Computed values

1. KLuS2 (space group R-3m): vdW-DF formation energy -2.21 eV per atom
2. MoCrTaC3 (space group P3m1): DFT (PBEsol) formation energy -0.16 eV per atom
3. HfPbS3 (space group Pnma): DFT (PBE) formation energy -1.16 eV per atom
4. VAgP2 (space group R-3m): vdW-DF-C09 formation energy -0.22 eV per atom
5. ordered In0.75Ga0.25Sb (space group Pmm2): DFT (PBEsol) formation energy -0.08 eV per atom
6. Pt4Ni4GeSi7 (space group Pm): AM05 (remark: doubtful: it includes the strain energy of another functional's geometry) formation energy -0.63 eV per atom
7. FeSr2O3F (space group P4/nmm), spins ferromagnetic: r2SCAN meta-GGA (remark: doubtful: it includes the strain energy of another functional's geometry) formation energy -2.86 eV per atom
8. NiCo2Mn3 (space group P4/mmm): SevenNet-l3i5 (machine-learned potential) formation energy 0.00 eV per atom
9. VGeSi (space group F222): PET-OMat-S (machine-learned potential) formation energy -0.28 eV per atom
10. Ga2InLuO6 (space group P-3m1): DFT (PBEsol) (remark: doubtful) formation energy -2.36 eV per atom
11. TiZr2S6 (space group P-3m1): DFT (PBE) formation energy -1.18 eV per atom
12. BiAg2Ni6Sb (space group Pmm2): DFT (PBEsol) formation energy 0.21 eV per atom
13. SiAsI (space group P3m1): rev-vdW-DF2 formation energy -0.05 eV per atom
14. In2AlAs2Sb (space group P3m1): SevenNet-0 (machine-learned potential) formation energy -0.24 eV per atom
15. Ti3Co3GeSi2 (space group P-6): r2SCAN meta-GGA formation energy -0.69 eV per atom
16. Ge2Sc4Se3Te5 (space group R3m): optB88-vdW formation energy -0.42 eV per atom
17. AgV2Ba2O6 (space group I4/mmm): PBE+U formation energy -2.00 eV per atom
18. Hf2ScKO6 (space group P4/mmm): DFT (PBEsol) formation energy -3.07 eV per atom
19. AlCdY3S7 (space group P63): PW91 (remark: doubtful: it includes the strain energy of another functional's geometry) formation energy -1.63 eV per atom
20. ordered InP0.5As0.5 (space group R3m): PET-MAD-S 1.6 (machine-learned potential) formation energy -0.37 eV per atom
21. AlGaNSb (space group Pmm2): DFT (PBEsol) formation energy -0.18 eV per atom
22. AlGaY2N4 (space group Imma), Imma order with 62% unlike pairs: DFT (PBEsol) formation energy -1.09 eV per atom
23. Sc2GaH9 (space group P-3m1): PET-OMat-S (machine-learned potential) formation energy -0.01 eV per atom
24. Al2P3 (space group C2/m): DFT (PBEsol) formation energy 0.05 eV per atom
25. Cu3IrNb4 (space group P4/mmm): revPBE formation energy -0.09 eV per atom
26. AlInBaO4 (space group R3m): MACE-MPA-0 (machine-learned potential) formation energy -2.26 eV per atom
27. cubic antiperovskite Ca3GeO: DFT (PBE) (remark: doubtful: it includes the strain energy of another functional's geometry) formation energy -1.53 eV per atom
28. Ni2Pd2GeSi3 (space group Pm): r2SCAN meta-GGA (remark: doubtful: it includes the strain energy of another functional's geometry) formation energy -0.43 eV per atom
29. Zn4CdCaO6 (space group Cm): SevenNet-l3i5 (machine-learned potential) formation energy -1.56 eV per atom
30. Ti3NbSi4 (space group Pmmm): DFT (PBEsol) formation energy -0.57 eV per atom
31. TaAlLa2O7 (space group Cmmm): DFT (PBE) formation energy -2.78 eV per atom
32. tungsten mononitride (space group Fm-3m): rSCAN (remark: doubtful: it includes the strain energy of another functional's geometry) formation energy 0.26 eV per atom; vs experiment: WN (phase not stated): formation enthalpy = -24 kJ/mol